Formula; Symmetry; Case; Theory; Result
CsKSiH6(110) slab; No. 216; d_slab = 5.7 Å; HISS+SOC; CBM depth below vacuum 1.48 eV
V2AgO6(100) slab; No. 2; d_slab = 3.5 Å; HISS; theoretical energy band gap 2.32 eV